First-principles data

## monoclinic (P21/c) Hf0.5Zr0.5O2 with Al on 12.5% of the cation sites and Nb on 12.5% of the cation sites, stress-free, one quasi-random Hf12Zr12Al4Nb4O64 cell
DFT (LDA) results
remark: not checked against measurements
pseudocubic lattice parameter, shortest axis: 5.004 Å
median of the three pseudocubic lattice parameters: 5.056 Å
longest cell edge in the pseudocubic setting: 5.221 Å

## monoclinic (P21/c) ZrO2 with Al on 6.25% of the cation sites and compensating vacancies on 1.56% of the O sites, clamped to the polar phase's (001) plane at -3% biaxial strain, in its own lowest orientation, one quasi-random Zr30Al2O63 cell
DFT (LDA) results
remark: not checked against measurements
pseudocubic lattice parameter, shortest axis: 4.850 Å
median of the three pseudocubic lattice parameters: 5.034 Å
longest cell edge in the pseudocubic setting: 5.364 Å

## Sc-Ta co-doped m-Hf0.5Zr0.5O2 (P21/c), 6.25 cat% Sc and 6.25 cat% Ta, stress-free, Hf14Zr14Sc2Ta2O64 SQS supercell, one configuration
DFT-HSE06 results
remark: not checked against measurements
pseudocubic lattice parameter, shortest axis: 5.126 Å
median of the three pseudocubic lattice parameters: 5.171 Å
longest cell edge in the pseudocubic setting: 5.301 Å

## tetragonal Hf0.25Zr0.75O2 (P42/nmc), stress-free, Zr24Hf8O64 SQS supercell, one configuration
DFT-r2SCAN results
pseudocubic lattice parameter, shortest axis: 5.084 Å
median of the three pseudocubic lattice parameters: 5.084 Å
longest cell edge in the pseudocubic setting: 5.220 Å